Computed values

Crystal	Space group	Functional	Result
orthorhombic MoCuAl2	Cmmm, orthorhombic	r²SCAN	4d-projected local density of states at the Fermi level per eV per molybdenum atom 0.90; 3d-projected local density of states at the Fermi level per eV per copper atom 0.048; 3p-projected local density of states at the Fermi level per eV per aluminum atom 0.15
tetragonal Sc2Ru5ZnB2	P4/mbm, tetragonal	r²SCAN	3d-projected local density of states at the Fermi level per eV per scandium atom 0.34; 4d-projected local density of states at the Fermi level per eV per ruthenium atom 1.29; 3d-projected local density of states at the Fermi level per eV per zinc atom 0.061; 2p-projected local density of states at the Fermi level per eV per boron atom 0.24
CaRh2Sb2	C2/m	r²SCAN	3d-projected local density of states at the Fermi level per eV per calcium atom 0.18; 4d-projected local density of states at the Fermi level per eV per rhodium atom 0.37; 5s-projected local density of states at the Fermi level per eV per antimony atom 0.038; 5p-projected local density of states at the Fermi level per eV per antimony atom 0.26
trigonal Ba2Pd4InGe	P-3m1, trigonal	r²SCAN	5d-projected local density of states at the Fermi level per eV per barium atom 0.45; 4d-projected local density of states at the Fermi level per eV per palladium atom 0.26; 5s-projected local density of states at the Fermi level per eV per indium atom 0.085; 5p-projected local density of states at the Fermi level per eV per indium atom 0.59; 4s-projected local density of states at the Fermi level per eV per germanium atom 0.037; 4p-projected local density of states at the Fermi level per eV per germanium atom 0.75